Calculated properties

[PBE+D3(BJ)] WMo3S6Se2 (P3m1), Sb substituting for Se (next to 3 W), 1 in 6: lattice parameter a = 3.178 Å, cell length c = 24.65 Å, average distance from the dopant site to its 3 nearest neighbors = 2.808 Å, volume change per atom = 0.528 %